r2SCAN meta-GGA run on amorphous InGaZnO4 with a low mass density of 5.24 g cm⁻³, O atom (bonded to 1 In, 1 Ga and 1 Zn; 3.96 Å from the defect) at an O vacancy holding one H (charge +1; as H on metal; the missing O was bonded to 1 In, 1 Ga and 1 Zn; nearest metals Zn at 1.8 Å, In at 2.0 Å, Ga at 2.8 Å, Zn at 3.0 Å and Zn at 3.3 Å) (remark: not checked against measurements; a learned potential made the glass; the structure isn't a minimum in HSE06; without the cell's charged background, about 0.2 eV higher per unit of positive charge; with the core hole its sign may differ) finished: initial-state O 1s binding-energy shift (relative to its element's mean in the defect-free film) = -0.11 eV, initial-state O 1s binding-energy shift (relative to the same atom without the defect) = 0.00 eV